Calculated properties

When PtNiCoTi in Pmmm is calculated with r²SCAN, the occupation n_3d per Ti atom is 2.9, the mean energy of the filled titanium 3d states measured from the Fermi level is -2.99 eV, the occupation n_3d per Co atom is 7.9, the mean energy of the filled cobalt 3d states measured from the Fermi level is -2.19 eV, the occupation n_3d per Ni atom is 8.8 and the mean energy of the filled nickel 3d states measured from the Fermi level is -2.31 eV. When Hg3Te2IBr in C2/m is calculated with r2SCAN+rVV10, the occupation n_5p per I atom is 5.7, the occupied I 5p band centre relative to the VBM is -1.16 eV, the occupation n_4p per Br atom is 5.7 and the occupied Br 4p band centre relative to the VBM is -1.64 eV.